Calculated properties

Task: estimate the r2SCAN+rVV10 result for isolated Ag(ads) on biaxially strained Cu(111) (ε = −1.5%, compressive).
Answer: minimum adatom–Cu distance in the ground-state adsorption geometry 2.54 angstrom, adsorption height at the most stable site, measured from the clean surface's topmost atom 2.06 angstrom, Bader charge at the preferred adsorption site 0.04 e, unsigned Hirshfeld spin moment of the adatom in its ground-state adsorption site 0.00 Bohr magnetons and hcp versus fcc hollow energy difference, hcp minus fcc 0.007 eV